DFT results

RbBO2 (space group R-3c), holes | HSE06 + spin-orbit coupling (remark: The holes are so heavy that they may hop rather than move in bands, which the calculation assumes) | maximum PF/τ at 300 K 5.3 ×10¹⁰ W/(m K² s) | maximum PF/τ at 600 K 5.2 ×10¹⁰ W/(m K² s) | maximum PF/τ at 900 K 4.1 ×10¹⁰ W/(m K² s)
rock-salt lanthanum phosphide, holes | HSE06 + spin-orbit coupling | maximum PF/τ at 300 K 16 ×10¹⁰ W/(m K² s) | maximum PF/τ at 600 K 58 ×10¹⁰ W/(m K² s) | maximum PF/τ at 900 K 110 ×10¹⁰ W/(m K² s)
cubic perovskite cesium strontium fluoride, holes | r²SCAN + spin-orbit coupling | maximum PF/τ at 300 K 65 ×10¹⁰ W/(m K² s) | maximum PF/τ at 600 K 67 ×10¹⁰ W/(m K² s) | maximum PF/τ at 900 K 59 ×10¹⁰ W/(m K² s)
Ba3P3N7 (space group P2/c), holes | HSE06 + spin-orbit coupling | maximum PF/τ at 300 K 14 ×10¹⁰ W/(m K² s) | maximum PF/τ at 600 K 24 ×10¹⁰ W/(m K² s) | maximum PF/τ at 900 K 28 ×10¹⁰ W/(m K² s)
Be2Si2As3P (space group C2), holes | r²SCAN + spin-orbit coupling | peak relaxation-time-normalized power factor at 300 K with S at least 100 μV K⁻¹ in absolute value 9.6 ×10¹⁰ W/(m K² s) | peak relaxation-time-normalized power factor at 600 K with S at least 100 μV K⁻¹ in absolute value 37 ×10¹⁰ W/(m K² s)
lead diselenide (space group Pa-3), holes | r²SCAN + spin-orbit coupling (remark: The undoped crystal's own electrons and holes change the coefficient by 10 μV/K or more up to 10¹⁸ per cm³ at 300 K, up to 10¹⁹ at 600 K and up to 10¹⁹ at 900 K, and the second set's often at heavier doping and lower temperature too. Those values hang on the gap, and on giving electrons and holes the same relaxation time. r2SCAN usually makes a gap too narrow. HSE06 gives these bands a gap of 0.32 eV) | maximum PF/τ at 300 K 3.2 ×10¹⁰ W/(m K² s) | maximum PF/τ at 600 K 11 ×10¹⁰ W/(m K² s) | maximum PF/τ at 900 K 23 ×10¹⁰ W/(m K² s)
ZrTi2Ni4Sb4 (space group I-42m), free carriers (electrons) | r²SCAN + spin-orbit coupling (remark: The undoped crystal's own electrons and holes change the coefficient by 10 μV/K or more up to 10¹⁸ per cm³ at 600 K and up to 10¹⁹ at 900 K, and the second set's often at heavier doping and lower temperature too. Those values hang on the gap, and on giving electrons and holes the same relaxation time. HSE06 gives these bands a gap of 0.92 eV) | maximum PF/τ at 300 K 12 ×10¹⁰ W/(m K² s) | maximum PF/τ at 600 K 34 ×10¹⁰ W/(m K² s) | maximum PF/τ at 900 K 55 ×10¹⁰ W/(m K² s)
AgHg2AlS4 (space group I-42m), holes | HSE06 + spin-orbit coupling | maximum PF/τ at 300 K 30 ×10¹⁰ W/(m K² s) | maximum PF/τ at 600 K 50 ×10¹⁰ W/(m K² s) | maximum PF/τ at 900 K 60 ×10¹⁰ W/(m K² s)
rock-salt potassium chloride, free carriers (electrons) | HSE06 + spin-orbit coupling | maximum PF/τ at 300 K 2.8 ×10¹⁰ W/(m K² s) | maximum PF/τ at 600 K 7.7 ×10¹⁰ W/(m K² s) | maximum PF/τ at 900 K 14 ×10¹⁰ W/(m K² s)
Al17O21N3 (space group P1), holes | HSE06 + spin-orbit coupling (remark: The holes are so heavy that they may hop rather than move in bands, which the calculation assumes) | maximum PF/τ at 300 K 5.7 ×10¹⁰ W/(m K² s) | maximum PF/τ at 600 K 6.1 ×10¹⁰ W/(m K² s) | maximum PF/τ at 900 K 7.0 ×10¹⁰ W/(m K² s)
BaErCuS3 (space group Cmcm), holes | DFT-HSE06 | peak relaxation-time-normalized power factor at 300 K with S at least 100 μV K⁻¹ in absolute value 8.3 ×10¹⁰ W/(m K² s)
calcium tetrafluoroborate (space group C2/m), free carriers (electrons) | HSE06 + spin-orbit coupling | maximum PF/τ at 300 K 3.5 ×10¹⁰ W/(m K² s) | maximum PF/τ at 600 K 9.5 ×10¹⁰ W/(m K² s) | maximum PF/τ at 900 K 17 ×10¹⁰ W/(m K² s)